First-principles data

r2SCAN predicts that Zn3FeCr8S16 in R3m (300 K) has a median free path ℓ of the phonons that carry heat of 170 nm, a κ-weighted median phonon speed of 3.2 km/s and a median phonon scattering time for heat-carrying modes of 37 ps.
r2SCAN predicts that BaCu2O4 in I4_1/a (300 K) has a median free path ℓ of the phonons that carry heat of 50 nm, a κ-weighted median phonon speed of 2.6 km/s and a median phonon scattering time for heat-carrying modes of 18 ps.